Calculated properties

hybrid DFT (HSE06) predicts that a La–vacancy defect pair (La_Zr–Va_O) in baddeleyite (zirconia) (charge +2, spin 1/2, on the O site with 3 Zr at a mean 2.09 Å, about C1 symmetry, nucleus: Zr with 7 O at 2.04 to 2.25 Å, 2.21 Å from the atom with the most spin) (remark: the isotropic part is numerically unsure by about 3 MHz; the isotropic part lacks core polarization) has a smallest-magnitude principal value of the ⁹¹Zr hyperfine tensor of 8.01 MHz, an intermediate-magnitude principal value of the ⁹¹Zr hyperfine tensor of 8.52 MHz and a largest-magnitude principal value of the ⁹¹Zr hyperfine tensor of 9.95 MHz.